Simulation summary

HSE run on WCr10 in C2/m, under biaxial strain of -0.5% in the (010) plane finished: calculated band gap = 0.00 eV
optB88-vdW run on MgV4Co5 in P4/mmm finished: magnetization M = 0.65 μ_B/atom
PBEsol+DMFT run on Ni6AlTe2 in I4mm finished: max. long-lived d moment (PM state) = 0.124 μB, maximum equal-time d-shell moment = 1.004 μB, quasiparticle mass renormalization = 1.453
r2SCAN+rVV10 run on Cd2SSe in P4/nmm finished: calculated density = 6.485 g/cc, mean nearest-neighbor separation = 2.711 Å, cell parameter a = 3.937 Å, cell length c = 11.10 Å, mean Cd-site bond distance (CN = 3) = 2.755 Å
r²SCAN run on Ca2NiAu3Ga4 in P-4m2, under biaxial strain of +3.6% in the (100) plane finished: mean in-plane stress σ∥ (positive = tensile) = 3.087 GPa
HSE06+D3(BJ) run on C5H10F6N2O4Se2 in P21/c, on the lattice of C5H10F6N2O4S2 finished: calculated band gap = 5.58 eV
GGA-PBEsol run on mu-Nb6Fe7 in R-3m finished: volume = 13.5 Å³/atom
PBEsol+DMFT run on PdNb2Se6 in C2/m finished: calculated band gap = 0.00 eV
r²SCAN run on MnNi5Ga6 in Immm, under biaxial strain of -1% in the (001) plane (remark: not the ground state; doubtful: it relaxed to a cell whose proportions differ from the given one's by over 8%) finished: density of states N(E) averaged over approximately EF ± 0.4 eV = 0.465 states/eV per atom, spin polarization near the Fermi level = -14.00 %, largest on-site spin moment = 3.377 μB, energy difference ΔE with respect to the unstrained lattice = 1.767 meV atom⁻¹, mean in-plane stress σ∥ (positive = tensile) = -2.384 GPa
vdW-DF-cx run on Zr4Co4AlIn in C2/m (remark: doubtful: it includes the strain energy of another functional's geometry) finished: E_form = -0.41 eV/atom
HISS run on SrMg2Ag2 in I4/mmm finished: density of states N(E) averaged over approximately EF ± 0.2 eV = 0.489 states/eV per atom
r2SCAN-L run on BeZrIrAl in F-43m finished: calculated band gap = 0.44 eV
G0W0+BSE run on ZrGeO4 in P4/nbm, -1% biaxial strain in the (001) plane finished: Eb^exc of the direct-exciton ground state = 0.545 eV, optical gap (lowest bright exciton) = 5.090 eV, n(589 nm) with excitonic effects = 2.205
HSE run on PbWS2Se2 in C2/m finished: calculated band gap = 0.00 eV
r²SCAN run on Ge2SeTe, sheet (remark: doubtful: it relaxed to a cell whose proportions differ from the given one's by over 8%) finished: lowest zone-center optical phonon frequency (negative if imaginary) = 68.32 cm-1
HSE run on NaBaSrO6At in F-43m finished: E_form = -1.71 eV/atom
AM05 run on MgLu2O4 in Cmce finished: calculated band gap = 3.65 eV
HSE run on Re7Fe in Fm-3m, on the lattice of Mn7Fe finished: calculated band gap = 0.00 eV
GGA-PBEsol run on ZrCo2NiSi5 in P3m1 finished: E_form = -0.56 eV/atom
mTASK run on Pb3F4Br2 in P-3m1 finished: hole conductivity effective mass (directional harmonic mean) = 7.676 mₑ
GGA-PBEsol run on Mg3HgZn3O7 in R3m finished: E_form = -1.80 eV/atom
GGA-PBEsol run on La4As2SSe2 in C2/m, +1% uniaxial strain parallel to [010] finished: density of states N(E) averaged over approximately EF ± 0.2 eV = 0.379 states/eV per atom, energy difference ΔE with respect to the unstrained lattice = 0.544 meV atom⁻¹, uniaxial normal stress (compression negative) = 0.672 GPa
r²SCAN run on Cu2SnSb in Amm2 (remark: doubtful: it includes the strain energy of another functional's geometry) finished: E_form = 0.13 eV/atom
GGA-PBEsol run on AgSc2CSn in P4/mmm finished: calculated density = 6.254 g/cc, mean nearest-neighbor separation = 2.393 Å, cell parameter a = 4.466 Å, cell length c = 4.373 Å, mean Ag-site bond distance (CN = 2) = 2.186 Å
PBEsol+DMFT run on NiAuPd3In in P-6m2 finished: max. long-lived d moment (PM state) = 0.358 μB, maximum equal-time d-shell moment = 1.008 μB, quasiparticle mass renormalization = 1.629
Stillinger-Weber (force field) run on Hg2Zn2S3Se in R3m (remark: without LO-TO splitting) finished: highest optical phonon frequency at Γ = 428 cm-1
HSE run on Hf2WSe3Te3 in P3m1 finished: density of states N(E) averaged over approximately EF ± 0.2 eV = 0.150 states/eV per atom
r2SCANh run on silver tetrachloroaurate (AgAuCl4) in C2/m finished: calculated band gap = 1.56 eV
MACE-MPA-0 (machine-learned potential) run on Sc3As2Bi in P6_3/mmc finished: elastic modulus C44 = 62.61 GPa, Poisson's ratio (Hill) = 0.250, longitudinal acoustic velocity (polycrystalline average) = 4.761 km/s, S-wave velocity of the polycrystalline material = 2.749 km/s, Debye temperature from elastic constants = 321.4 K
GGA-PBEsol run on V2Mn3CoPb2 in R3m finished: lowest zone-center optical phonon frequency (negative if imaginary) = 78.47 cm-1
PBE0 run on LiCd2InSe4 in I-42m, under biaxial strain of -1.5% in the (001) plane finished: calculated band gap = 2.67 eV
r²SCAN run on CsZn4P2As in P4/mmm finished: shear modulus (VRH average) = 26.47 GPa, E_VRH = 65.71 GPa, elastic modulus C11 = 109.0 GPa, elastic modulus C12 = 15.12 GPa, elastic modulus C13 = 20.79 GPa